Calculated properties

- solution-phase equilibrium C₆H₄O₂²⁻ + [Pb(H₂O)₆]²⁺ ⇌ [Pb(C₆H₄O₂)(H₂O)₂]⁰ + 4 H₂O (solvent: water), ligand, in any protonation state: catecholate: LC-ωPBE-D3(BJ)/SMD//B3LYP-D4 with no outer waters (remark: the same calculation in ωB97M-V/SMD missed its lab check; the method's mean absolute error on like measurements is 8.8 log units) log10 of the stability constant at 25 °C 32.4
- cubic platinum (Fm3̄m), suspended (111)-oriented film, 0.45 nm in thickness,, at 300 K, for charge transport in the [101̄] direction in a slab of 2 atomic planes: RPBE on rescaled PBEsol geometries (remark: not checked against measurements) ballistic conductance per unit width 11.8 G₀/nm, ballistic conductance normalised to cross-sectional area 1.98 ×10¹⁵ S/m², ballistic G/A as a fraction of the bulk value 0.987, conductivity ratio σ/σ_bulk assuming equal, constant relaxation times 0.920
- the gas-phase dissociative electron attachment e⁻ + CuCp(C2H4) → Cu(C2H4) + Cp⁻: ωB97M-V//ωB97X-D3(BJ) (remark: not checked against measurements) thermodynamic threshold energy at 0 K 2.00 eV
- aqueous half-reaction [TeO2(OH)4]²⁻ + 2 H⁺ + 2 e⁻ ⇌ [TeO2(OH)2]²⁻ + 2 H2O: ωB97M-V/SMD//B3LYP-D4 with 12 explicit outer waters (remark: the method's mean absolute error on like measurements is 0.19 V) standard potential E° vs. SHE 0.89 V
- α-cristobalite SiO2(101) with 4.9 single silanols per nm², Hf atom (in BCl3HHfO2; bonded to 2 O and 3 Cl, and to O of the surface) of the adsorbed product of the step B-O-H* + HfCl4 → B-O-HfCl3* + HCl (earlier: BCl3 binds at O-H and loses Cl as HCl, then H2O replaces the grafted group's Cl with OH, releasing HCl (twice)), coverage 0.61 per nm²: r2SCAN ΔSCF on r2SCAN+rVV10 geometries (remark: its lab check passed, but had no case like this; its calibration, in a metal, may not carry over; the product may have lower forms; less sure for a transition metal in a compound) BE(Hf 4f7/2) relative to E_vac of the surface prior to adsorption (single-line experimental calibration) 22.97 eV
- the aqueous equilibrium [Ni(C5H7O2)(H2O)4]⁺ ⇌ [Ni(C5H7O2)(OH)(H2O)3] + H⁺, ligand, in any protonation state: acetylacetonate: PBE0-D3(BJ)/SMD//B3LYP-D4 with 12 explicit outer waters (remark: the same calculation in ωB97M-V/SMD missed its lab check; the method's mean absolute error on like measurements is 2.2 log units) acid dissociation constant (pKa) at 25 °C 6.2
- bare Ru(0001), (cyclopentadienyl)tris(dimethylamido)hafnium adsorbed on a full inhibitor layer of aniline (bound by aniline → C6H6N* + ½ H2; 1.9 per nm²), less one molecule per cell,, 1.57 nm² cell: optB88-vdW//r2SCAN+rVV10 (remark: not checked against measurements) ΔE_ads for the molecularly adsorbed state (negative = stable) -1.83 eV
- a-Ga-Zn-O (cation ratio Ga:Zn = 1:1), Zn atom (neighbours O at 1.94, 1.95 and 1.96 Å; nearest metal Ga at 2.71 Å; 2.39 Å from the defect) at an O vacancy holding two H (charge +1; as H2; the missing O was bonded to 2 Ga and 2 Zn; nearest metals Ga at 1.9 Å, Zn at 2.4 Å, Zn at 3.0 Å, Zn at 3.0 Å and Ga at 3.1 Å): HSE06 on r2SCAN geometries (remark: a learned potential made the glass; this form is never the stable one in HSE06) s-channel spin population in the atom's projector augmented-wave sphere 0.030 electrons, p-orbital spin population in the atom's PAW sphere 0.027 electrons, d component of the site-projected spin magnetisation (PAW sphere) 0.013 electrons